freestanding ZrO2 membrane with (001) faces and 6 cation layers, derived from the polar oIII polymorph (Pca2_1), c-polar, 1×2 cell, 2 OH⁻ on the +P face and 2 H⁺ on the −P face, 1 Nb-for-Zr and 1 N-for-O per 53 Å² cell, dopants in the surface cation layer at the +P end
functional: PBEsol on r²SCAN+rVV10 geometries
remark: not checked against measurements; includes a lasting rearrangement of the host; sensitive to the arrangement of H
change on doping in the vacuum-level step (polarization's positive face minus polarization's negative face): -0.17 eV

amorphous Ga-Zn-O with Ga:Zn = 1:5, O atom (neighbours Zn at 1.93 Å (which has 4 O), Zn at 2.01 Å (5 O), Zn at 2.04 Å (4 O), Zn at 2.08 Å (4 O)), no defects, quench #4, broadening = 1 eV, energy calibrated to expt. ZnO peak
functional: LAK with a full core hole on r²SCAN geometries
remark: not checked against measurements; a learned potential made the glass
peak cross-section of the O K-edge absorption (1st of 2 peaks): 0.93 Mb
peak cross-section of the O K-edge absorption (2nd of 2 peaks): 0.65 Mb

Cl_O-doped rutile-type GeO2 (P42/mnm) at 1.04% O-site occupancy (7.5×10^20 cm^-3), periodic neutral impurities, r2SCAN lattice of the undoped host, spin-orbit coupling neglected
functional: LAK on r²SCAN geometries
remark: not checked against measurements
number of free electrons per dopant: 1

palladium at the coincidence-lattice interface of molybdenum (110) with the titanium-terminated (111) face of TiN, Γ = 1/0.98 atoms/nm², 14:13 interface supercell, twisted by 0.8°, TiN lattice strained 0.2% and -2.7%
functional: RPBE
remark: the same calculation in r2SCAN missed its lab check; an idealized interface, with no sites tried inside the TiN
Rice-Wang change in the work of separation per solute atom (negative if embrittling) (solute on the Mo fracture surface): -0.55 eV